InB3N3As (R3m, rhombohedral) by PET-OMAD-S (machine-learned potential) (remark: doubtful: the cell is unstable against strain in DFT) -> second-order elastic constant C11 18.27 GPa, second-order elastic constant C12 367.3 GPa, second-order elastic constant C13 96.51 GPa, second-order elastic constant C33 457.2 GPa, second-order elastic constant C44 51.40 GPa
Au2Y (I4/mmm, tetragonal) by PET-OMAD-S (machine-learned potential) -> average volume per atom 20 A^3/atom
Zn2Cd2MgS5 (Imm2, orthorhombic) by GGA-PBEsol -> electron effective mass m* 0.17 m₀
Cd2NaCsAs2 (P-3m1, trigonal) by TASK -> hole effective mass mh* harmonically averaged over directions 0.156 m₀
Al4CuPtIr2 (C222, orthorhombic) by r²SCAN -> average volume per atom 14 A^3/atom
AlSr2AsO6 (Fm-3m, cubic), ε = +2% along [111], all other strain components zero by GGA-PBEsol -> elastic strain energy 4.761 meV/atom, uniaxial stress σ (positive in tension) 7.365 GPa
ordered In0.25Al0.75P (I-42m, tetragonal) by GGA-PBEsol (remark: without LO-TO splitting) -> highest optical phonon frequency at Γ 443 cm-1
Cu3Pt2 (R-3m, rhombohedral), under biaxial strain of +2.4% in the (0001) plane by HSE -> calculated Eg 0.0 eV
NbNiPt (C2/c), +3% biaxial strain in the (001) plane by GGA-PBEsol -> lowest zone-center optical phonon frequency (negative if imaginary) 84.19 cm-1
Zr3RuCd2 (P4/mmm) by PBEsol+SOC -> DOS near EF (about ±0.2 eV) 0.866 states/eV per atom
Rh2LaB2N (I4/mmm, tetragonal) by MACE-MPA-0 (machine-learned potential) -> lowest zone-center optical phonon frequency (negative if imaginary) 93.67 cm-1
WSc6O12 (R-3, rhombohedral) by WC (remark: doubtful: it includes the strain energy of another functional's geometry) -> E_f -3.4 eV per atom [experiment: formation enthalpy = -6577.2 kJ/mol]
Nb3Ta2TiC3 (R3, rhombohedral) by r²SCAN -> lattice parameter a 5.385 angstrom, c-axis lattice parameter 14.87 angstrom, density 9.668 g/cm^3, mean nearest-neighbor separation 2.174 angstrom
Si5C (I-4m2, tetragonal), +2.25% biaxial (001) strain at constant perpendicular cell length by MEAM (force field) -> elastic strain energy 12.92 meV/atom, average in-plane normal stress (+ tensile, − compressive) 5.270 GPa
Ag2LaSrSb2 (P-3m1, trigonal) by SevenNet-l3i5 (machine-learned potential) -> E_f -0.8 eV per atom
Fe3CoB2 (Fmm2) by GGA-PBEsol -> E_f -0.4 eV per atom
Zn3Cd2SnTe6 (P3m1, trigonal) by rVV10 -> calculated Eg 0.5 eV
SnY2CaO6 (R3, rhombohedral), +4.5% biaxial (10-10) strain at constant perpendicular cell length by GGA-PBEsol -> elastic strain energy 46.29 meV/atom, average in-plane normal stress (+ tensile, − compressive) 10.93 GPa
Nb2VMn3 (P4/mmm) by MACE-MPA-0 (machine-learned potential) -> average volume per atom 14 A^3/atom
Cd4HgSTe4 (R3m, rhombohedral), under biaxial strain of +1.6% in the (0001) plane by r2SCANh -> calculated Eg (direct) 0.805 eV
CuSnSbTe (R3m) by GGA-PBEsol -> lowest zone-center optical phonon frequency (negative if imaginary) 31.73 cm-1
RuBaP (P4/nmm, tetragonal) by r²SCAN -> DOS near EF (about ±0.2 eV) 0.571 states/eV per atom
Li3YSc2S3Te3 (P31m), +1.6% biaxial strain in the (10-10) plane by HISS -> lowest zone-center optical phonon frequency (negative if imaginary) 71.75 cm-1
Ti2PbBaO6 (P4mm, tetragonal) by r²SCAN -> E_f -3.0 eV per atom